Simulation summary

Task: estimate the HSE06+D3(BJ) result for a neutral O interstitial in WMo2VS8 in P-6m2 (36-atom cell, from the pure elements) (remark: doubtful: it includes the strain energy of another functional's geometry).
Answer: formation energy 1.06 eV

Task: estimate the HSE06 hybrid DFT result for a Se-for-S substitution (site 2 of 10) in AgZn3InS5 in P1 (1 in 20).
Answer: lattice constant a 6.477 Å, lattice constant b 6.843 Å, lattice constant c 10.47 Å, mean distance from the doped site to its 4 nearest neighbours 2.473 Å and change in volume per atom 0.820 %

Task: estimate the HSE06 hybrid DFT result for a neutral Ge monovacancy (site 3 of 3) in ordered Sn0.125Ge0.875 in R3 (32-atom cell, Ge-rich) (remark: doubtful: it includes the strain energy of another functional's geometry).
Answer: formation energy 0.95 eV

Q: What does r²SCAN+rVV10 give for a Te-for-P substitution in Al2PBi in I-42d (1 in 8)?
A: The substitution energy is 1.38 eV.

Task: estimate the PET-OMat-S (machine-learned potential) result for Ag4Al3 in I4/mmm.
Answer: volume 17.0 Å³/atom

Task: estimate the DFT (PBEsol) result for ordered Hg0.4Cd0.6S0.6Te0.4 in Cm.
Answer: volume 28.5 Å³/atom

Task: estimate the HISS result for the (11-20) surface of Ba2Zn2SiSn in P-6m2 (9.0 Å film).
Answer: electron affinity 2.85 eV

Task: estimate the DFT (PBEsol) result for the (100) surface of Rb2PbO3 in Pnma (9.1 Å film).
Answer: surface energy 0.97 J/m2

Task: estimate the r2SCAN meta-GGA result for FeRh4Si2 in R-3m.
Answer: lattice constant a 4.066 Å and lattice constant c 19.99 Å

Q: What does HSE06 hybrid DFT give for an In-for-Ga substitution in AgCuGa in P-6m2 (1 in 12) (remark: doubtful: it includes the strain energy of another functional's geometry)?
A: The substitution energy is 0.21 eV.

Q: What does DFT (PBEsol) give for Ag2FeSnSe2S2 in Pc (remark: not the ground state)?
A: The density of states within about 0.4 eV of the Fermi level is 0.376 states/eV per atom, the spin polarisation near the Fermi level is -64.49 %, the largest spin moment on one atom is 3.120 μB and the energy of mixing from Ag2FeSnSe4 and Ag2FeSnS4 in the Pmn21 structure is 0.707 meV/atom.

Q: What does DFT (PBEsol) give for ordered Mg0.5Cd0.25Zn0.25S in Cm?
A: The lowest optical phonon at the zone centre (negative if imaginary) is 54.85 cm⁻¹, the mean electronic relative permittivity is 5.060 and the long-wavelength refractive index (mean over directions) is 2.249.